{"formula": "D024 Ni3Ti", "xc": "LDA (VWN)", "density of states within about 0.4 eV of the Fermi energy [states/eV per atom]": 0.304}